Calculated properties

Q: What does r²SCAN give for the (110) facet of fergusonite NbLuO4 (d_slab = 4.7 Å)?
A: The IP is 6.72 eV.

Q: What does r²SCANh give for a neutral Mg_Sn center (site 1 of 2) in Sn2Pb3MgSe6 in P3m1, No. 156 (supercell size: 36 atoms)?
A: The calculated widest gap in the density of states around E_F is 1.012 eV and the calculated HOMO-LUMO energy gap ΔE_HL is 1.012 eV.

Q: What does PBEsol give for the (10-10) facet of Ni3Mg2P in P63/mmc, No. 194 (d_slab = 8.5 Å)?
A: The surface formation energy is 1.68 J/m2.

Q: What does TM give for Hf3Y5N8 in R-3m, No. 166?
A: The electronic density of states near the Fermi level (within about 0.4 eV) is 0.192 states/eV per atom.

Q: What does PET-OMat-S (machine-learned potential) give for Ba substituting for Sr (site 2 of 2) in Sr3Cu4As4 in P-3m1 (1 in 9)?
A: The substitution energy is 0.24 eV.

Q: What does HISS give for the (010) facet of SrSbS2I in P21/m, No. 11 (d_slab = 7.9 Å)?
A: The IP is 5.72 eV.

Task: estimate the r²SCAN result for the (10-10) surface of CuPtF6 in R-3 (7.2 Å film).
Answer: average nearest-neighbor distance 1.873 Å, film thickness (nucleus to nucleus) 7.870 Å and smallest interatomic separation 1.723 Å

Task: estimate the r²SCAN+D3(BJ)-ATM+SOC result for a Sb_Se center (site 1 of 7) in Mo3TaSe7Te in P1, No. 1 (1-in-14 replacement) (remark: doubtful: it includes the strain energy of another functional's geometry).
Answer: substitution energy 2.01 eV

Task: estimate the PBEsol result for the (110) facet of YMg2Sr in P4/mmm, No. 123 (d_slab = 11.1 Å).
Answer: surface formation energy 0.73 J/m2

Task: estimate the r²SCAN result for a Nb_Ti center in Al16Pt7Ti6 in Fm-3m, No. 225 (1-in-6 replacement).
Answer: electronic density of states near the Fermi level (within about 0.4 eV) 0.297 states/eV per atom

Q: What does mTASK give for an In_Zn center in ZnMg2O3 in P42/mmc, No. 131 (1-in-4 replacement)?
A: The largest atomic spin magnetic moment is 0.178 μB.

Q: What does optPBE-vdW give for a neutral V_Te center in a sheet of PdCr2Te6 (36-atom cell, μ_i = μ_i(pure element)) (remark: doubtful: it includes the strain energy of another functional's geometry)?
A: The defect formation enthalpy ΔH_f is 1.29 eV.

Q: What does vdW-DF-cx give for a Mg_Sn center in A15 SnNb3 in Pm-3n, No. 223 (1-in-8 replacement)?
A: The electronic density of states near the Fermi level (within about 0.4 eV) is 1.170 states/eV per atom.

Q: What does r²SCAN give for a Nb_Ta center (site 2 of 2) in Zn3Ta in P63/mmc, No. 194 (1-in-12 replacement)?
A: The electronic density of states near the Fermi level (within about 0.4 eV) is 0.313 states/eV per atom.

Task: estimate the r²SCAN result for RuIr2TaSi2 in I4mm, No. 107.
Answer: bulk modulus K 289 GPa

Q: What does PBEsol give for a Si_Al center (site 3 of 3) in Al5In2Sb7 in I-4m2, No. 119 (1-in-10 replacement)?
A: The calculated widest gap in the density of states around E_F is 0.399 eV and the calculated HOMO-LUMO energy gap ΔE_HL is 0.000 eV.

Task: estimate the SCAN+rVV10 result for a Sn_Bi center in BiSb5Te9 in P3m1, No. 156 (1-in-4 replacement).
Answer: calculated HOMO-LUMO energy gap ΔE_HL 0.000 eV

Q: What does HLE17 give for the (100) surface of Tl2PdHgCl6 in C2/m (10.3 Å film)?
A: The calculated band gap E_g is 1.83 eV.

Q: What does vdW-DF2 give for N substituting for O (2-fold site) in alpha-NaVO3 in C2/c (1 in 24)?
A: The calculated HOMO-LUMO energy gap ΔE_HL is 0.715 eV.

Q: What does DSH give for Al2ZnO4 spinel in Fd-3m, No. 227?
A: The calculated widest gap in the density of states around E_F is 7.810 eV and the calculated HOMO-LUMO energy gap ΔE_HL is 7.810 eV.

Q: What does optB86b-vdW give for a neutral V_Sb center (site 3 of 8) in ordered In0.875Al0.125Sb in P1, No. 1 (supercell size: 32 atoms)?
A: The calculated HOMO-LUMO energy gap ΔE_HL is 0.000 eV.

Q: What does r²SCAN+rVV10 give for a neutral V_N center (site 2 of 6) in Al5ScN6 in P3m1, No. 156 (supercell size: 48 atoms)?
A: The net spin magnetic moment per cell is 1 μB and the largest atomic spin magnetic moment is 0.095 μB.

Task: estimate the r²SCAN+rVV10 result for the (11-20) facet of CrLiSe2 in R-3m, No. 166 (d_slab = 7.3 Å).
Answer: electron affinity χ 4.68 eV

Q: What does optB86b-vdW give for a Pb_Pt center in Al3Pt2 in P-3m1, No. 164 (1-in-18 replacement)?
A: The electronic density of states near the Fermi level (within about 0.4 eV) is 0.180 states/eV per atom.

Task: estimate the PBEsol result for AlFe2Si in P4/mmm, No. 123.
Answer: C13 149.8 GPa, C33 366.0 GPa, C44 158.9 GPa, Poisson's ratio (Voigt–Reuss–Hill average) 0.246, speed of sound (longitudinal, polycrystalline) 7.991 km/s and aggregate shear-wave velocity V_S 4.637 km/s

Q: What does PBEsol give for a neutral V_Eu center in Ru2EuP2 in I4/mmm, No. 139 (25-atom cell, μ_i = μ_i(pure element))?
A: The defect formation enthalpy ΔH_f is 3.62 eV.

Q: What does HSE06 give for a S_N center in Ga5NPAs3 in Imm2, No. 44 (1-in-5 replacement)?
A: The calculated widest gap in the density of states around E_F is 0.906 eV and the calculated HOMO-LUMO energy gap ΔE_HL is 0.000 eV.

Task: estimate the OFR2 result for a neutral V_Al center (5-fold site) in Al6AgSr in P4/mmm, No. 123 (32-atom cell, μ_i = μ_i(pure element)) (remark: doubtful: it includes the strain energy of another functional's geometry).
Answer: defect formation enthalpy ΔH_f 1.20 eV

Task: estimate the PBEsol result for a neutral P_i center in K2P3 in Fmmm, No. 69 (supercell size: 30 atoms) (remark: doubtful).
Answer: net spin magnetic moment per cell 0.108 μB and largest atomic spin magnetic moment 0.013 μB

Q: What does PBEsol give for Al4Co2Rh in R-3m, No. 166?
A: The formation energy per atom is -0.62 eV/atom.

Task: estimate the LDA result for a Nb_Ti center in TiBaS4 in C2/c, No. 15 (1-in-8 replacement).
Answer: net spin magnetic moment per cell 1 μB and largest atomic spin magnetic moment 0.482 μB

Q: What does r²SCAN give for the (010) facet of Al4Cu5Co in C2/m, No. 12 (d_slab = 4.0 Å)?
A: The calculated band gap E_g is 0.00 eV.